Computed values

Formula & System & Theory & Remark & Result \\
\hline
chlorinated monoclinic HfO2(-111), with 2.3 terminal Cl and 6.9 bridging Cl per nm² & methoxo(methyl)bis(methylcyclopentadienyl)hafnium adsorbed, 1.31 nm² cell & r2SCAN+rVV10 & not checked against measurements; includes the strain of a crowded layer & E$_{ads}$ of the molecule (negative = bound) -0.76 eV \\
amorphous SiO$_{2}$ surface with an OH density of 4.1 nm⁻² & reaction O-H* + Ni(dmap)2 → O-Ni(dmap)* + Hdmap (Ni(dmap)2 = bis(1-dimethylamino-2-propoxo)nickel), 1.45 nm² cell & ωB97M-V//r2SCAN+rVV10 & not checked against measurements; one patch of a glass that a learned potential made; the slab has a lower form & reaction energy to the adsorbed products, relative to the separated reactants -2.07 eV; ΔE$_{rxn}$ (separated reactants → separated products) -0.48 eV; by-product desorption energy 1.59 eV \\
W(110) (clean surface) & reaction MoCl5 → MoCl4* + Cl* at a full inhibitor layer of pinacolborane (bound by HBpin → BC6H12O2* + ½ H2; 2.7 per nm²), less one molecule per cell,, 1.48 nm² cell, gas at 10 Pa & transition-state theory on rev-vdW-DF2//r2SCAN+rVV10 & not checked against measurements; from a constrained structure, not a true saddle; other bonds change too; with estimated vibrations & base-10 logarithm of the reverse rate coefficient in s⁻¹ at 400 °C 1.0 \\
clean TiN(100) & reaction C4H7O* + H2O → butanal + OH* at a full inhibitor layer of butanal (bound by butanal → C4H7O* + ½ H2; 5.6 per nm²), 1.78 nm² cell, gas at 10 Pa & transition-state theory on rev-vdW-DF2//r2SCAN+rVV10 & r2SCAN+rVV10 missed its lab check on layers' densities and losses; includes a rearrangement of the surface & Arrhenius activation energy of the reaction from the adsorbed state at 250 °C 0.57 eV; log10 of the rate constant from the adsorbed state in s⁻¹ at 250 °C 8.3 \\
Ru(0001) (clean surface) & tricarbonyl(trimethylenemethane)ruthenium adsorbed on a full inhibitor layer of (tert-butyl)(dimethylamino)dimethylsilane (bound by SiMe2(tBu)(NMe2) → SiC8H20N* + ½ H2; 1.9 per nm²), less one molecule per cell,, 1.57 nm² cell, gas at 10 Pa & transition-state theory on optB88-vdW//r2SCAN+rVV10 & not checked against measurements; with estimated vibrations & log10 of the equilibrium fractional coverage of the molecular (non-dissociated) precursor state at 250 °C, ignoring its reactions 0.0 \\
Cu(100), with half a layer of Cl in fourfold hollows (c(2×2)) & reaction MoO2Cl2 → MoO2Cl2 (which only trades Cl with the surface, and is left with no bond to it), 1.01 nm² cell, gas at 10 Pa & transition-state theory on rev-vdW-DF2//r2SCAN+rVV10 & this method missed its lab check on sticking probabilities; a higher saddle may lie on the way; a product has no bond to the surface, and might desorb; the product can fall back, so it assumes a further step that takes 1 s; the saddle may be that of another motion & log10(net TOF / s⁻¹) at 150 °C, without competing reactions -9.3; log10(net TOF / s⁻¹) at 250 °C, without competing reactions -9.9; log10(net TOF / s⁻¹) at 350 °C, without competing reactions -10.3; log10(net TOF / s⁻¹) at 450 °C, without competing reactions -10.6 \\